Calculated properties

Rh(111) (clean surface), surface Rh atom (bonded to 9 Rh, and to Si of the adsorbate; 0.1 Å above the adsorbate-free surface's top heavy atom) beside reacted SiMe2Cl2 (split into C2H6ClSi (on Rh) and Cl (on Rh)), 1.01 nm⁻² coverage / r²SCAN ΔSCF on r²SCAN+rVV10 geometries (remark: its lab check passed, but had no case like this; other products may be lower) / core-level Rh 3d5/2 binding energy (from the Fermi level, calibrated to one measured line) 307.11 eV / core-level Rh 3d5/2 binding-energy shift (relative to the substrate's own line) -0.11 eV / initial-state part of the Rh 3d5/2 shift (relative to the substrate's own line) -0.43 eV / final-state (screening) part of the Rh 3d5/2 shift (relative to the substrate's own line) 0.32 eV